{"compound": "orthorhombic Zn2Hg5Mg", "space_group": "Amm2", "method": "r2SCAN", "share of sunlight that a flat surface absorbs [%]": 16, "plasmonic quality −ε1/ε2 at 532 nm": 2.02, "reflectance at 532 nm [%]": 83, "transmittance of daylight through a film 10 nm thick [%]": 20, "contrast of the reflectance between polarisations at 532 nm [points]": 15}
{"compound": "NiAs-type platinum monobismuthide", "method": "r2SCAN", "share of sunlight that a flat surface absorbs [%]": 29, "plasmonic quality −ε1/ε2 at 1550 nm": 1.30, "reflectance at 1550 nm [%]": 86, "contrast of the reflectance between polarisations at 1550 nm [points]": 5, "ratio of the second-greatest to the greatest of the three principal plasma energies": 1}
{"compound": "tetragonal Mg7SrP", "space_group": "I4mm", "method": "r2SCAN", "share of sunlight that a flat surface absorbs [%]": 28, "plasmonic quality −ε1/ε2 at 532 nm": 1.10, "reflectance at 532 nm [%]": 74, "transmittance of daylight through a film 10 nm thick [%]": 22, "contrast of the reflectance between polarisations at 532 nm [points]": 3}
{"compound": "hexagonal GaMgCa", "space_group": "P-62m", "method": "r2SCAN", "share of sunlight that a flat surface absorbs [%]": 37, "plasmonic quality −ε1/ε2 at 800 nm": 0.10, "reflectance at 800 nm [%]": 63, "transmittance of daylight through a film 10 nm thick [%]": 25, "contrast of the reflectance between polarisations at 800 nm [points]": 6}
{"compound": "Mo2CoB2", "space_group": "Immm", "method": "r2SCAN", "share of sunlight that a flat surface absorbs [%]": 41, "plasmonic quality −ε1/ε2 at 450 nm": 0.00, "reflectance at 450 nm [%]": 53, "contrast of the reflectance between polarisations at 450 nm [points]": 7}
{"compound": "cubic SnPd2Li", "space_group": "Fm-3m", "method": "r2SCAN", "share of sunlight that a flat surface absorbs [%]": 26, "plasmonic quality −ε1/ε2 at 633 nm": 1.77, "reflectance at 633 nm [%]": 73, "transmittance of daylight through a film 10 nm thick [%]": 59, "contrast of the reflectance between polarisations at 633 nm [points]": 0, "ratio of the second-greatest to the greatest of the three principal plasma energies": 1}
{"compound": "Sr2Pd2In", "space_group": "C2/c", "method": "r2SCAN", "share of sunlight that a flat surface absorbs [%]": 39, "plasmonic quality −ε1/ε2 at 633 nm": 0.55, "reflectance at 633 nm [%]": 61, "transmittance of daylight through a film 10 nm thick [%]": 40, "contrast of the reflectance between polarisations at 633 nm [points]": 22, "ratio of the second-greatest to the greatest of the three principal plasma energies": 0.65}
{"compound": "hexagonal MoHfP", "space_group": "P-62m", "method": "r2SCAN", "share of sunlight that a flat surface absorbs [%]": 50, "plasmonic quality −ε1/ε2 at 450 nm": 0.00, "reflectance at 450 nm [%]": 52, "contrast of the reflectance between polarisations at 450 nm [points]": 10}